Calculated properties

We ran r2SCAN+rVV10 on the band of the O-H stretch of hydrogen-bonded OH bonded to Si (one mode per cell) at the reacting site before the step O-MoCl4* + N2H4 → O-MoCl3(NHNH2)* + HCl (earlier: MoCl5 binds at O-H and loses Cl as HCl) on α-cristobalite SiO2(101) surface with 4.9 single silanol groups per nm² (supercell cross-section 1.6 nm²) and found that its average interatomic distance in the bonds that stretch is 0.969 Å, its Cartesian harmonic force constant k coupling the two atoms along their bond is 45.4 eV/Å² and its length of the H···Cl hydrogen bond is 2.28 Å.